First-principles data

Calculations on a (1 1 0)-oriented surface of tetragonal WGeSi (No. 107) (9.3 Å thick layer) with PBE yield a mean distance to the nearest neighbour of 2.562 Å, a distance between the film's outermost nuclei of 7.380 Å and a shortest distance between two atoms of 2.507 Å.